formula; space group; case; theory; electron effective mass m* [mₑ]
LaScO3; P-3m1; on the lattice of LaYO3; GGA-PBEsol; 1.66
LaYAl2O6; R32, no. 155; uniaxial [0001] strain of +1.2%; vdW-DF-cx; 1.28
SnGe2N4; Imma, no. 74; -; LDA; 0.13
Li2SrTa2O7; I4/mmm, no. 139; uniaxial [001] strain of -1.5%; GGA-PBE; 0.43